First-principles data

Compound, Symmetry, Case, Method, Remark, Result
Ni₄AlGe, #26, "neutral Al-on-Ge antisite, cell size N_atoms = 24", vdW-DF-cx, -, density of states within about 0.4 eV of the Fermi energy 0.560 states/eV per atom
YTlSeTe, #187, -, PET-OMAD-S (machine-learned potential), without LO-TO splitting, highest optical phonon frequency at Γ 205 cm⁻¹
B₂₄C₅As, #1, closely spaced impurity pair, hybrid DFT (HSE06), doubtful: it includes the strain energy of another functional's geometry, pair interaction energy E_int (negative values indicate attraction) 0.211 eV
RbInW2O8, P-3m1, "V substituting for W, 1 in 6", DFT-PBEsol, -, net spin magnetization integrated over the cell 1 μB; largest single-site spin moment (m_max) 0.373 μB
BaCaP₂, #187, -, MACE-MPA-0 (machine-learned potential), -, G_VRH 27.74 GPa; polycrystalline Young's modulus (Hill) 69.67 GPa; elastic tensor component C11 90.29 GPa; elastic tensor component C12 46.14 GPa; elastic tensor component C13 17.45 GPa; elastic tensor component C33 88.83 GPa
YZrPSe, #160, "(112̄0) surface, 7.5 Å thick film", DFT (r2SCAN), -, work function 3.19 eV
La₂GaAl₄Si, #38, -, DFT-PBEsol, -, volume per atom 20.8 Å³ per atom
CaV₂O₆, #12, "Cr on the vanadium site, site fraction 1/6", PBEsol+U, -, net spin magnetization integrated over the cell 1 μB; largest single-site spin moment (m_max) 1.089 μB
Y2Pd4GaGe3, C222, "As substituting for Ge (4-fold site), 1 in 9", BEEF-vdW, -, density of states within about 0.4 eV of the Fermi energy 0.517 states/eV per atom
SrLaAgTe3, P21/m, -, DFT (r2SCAN), -, mh* (harmonic average over directions) 0.493 m_0; G_VRH 18.12 GPa; polycrystalline Young's modulus (Hill) 46.62 GPa; Poisson's ratio (Hill) 0.286; polycrystalline longitudinal sound velocity 3.220 km s⁻¹; shear sound speed (polycrystalline) 1.762 km s⁻¹
Ir₂Ni₅Ga, #69, "Zn on the Ga site, site fraction 1/4", DFT (r2SCAN), -, ΔE_sub 0.51 eV
TaV₂N₃, #155, -, DFT (r2SCAN), -, shear sound speed (polycrystalline) 5.135 km s⁻¹; θD from the mean sound velocity 802.4 K
TaS₂, #166, "W on the Ta site, site fraction 1/8", HSE06+D3(BJ), -, ΔE_sub 2.00 eV
Ba₃SrNb₂O₉, #164, "Cl on the O site (6-fold site), site fraction 1/18", mBEEF, "doubtful: the moment doesn't fit the electron count, so bands are partly filled on this k-mesh", calculated largest energy gap near the Fermi level 2.969 eV; calculated highest occupied to lowest unoccupied eigenvalue gap 0.000 eV
TbZn₃, #62, "(001) surface, 4.9 Å thick film", DFT-PBEsol, -, magnetic moment per atom 1.50 μB/atom
NiCu₆, #12, "(001) surface, 15.0 Å thick film", MACE-MPA-0 (machine-learned potential), -, E_surf 1.52 J/m^2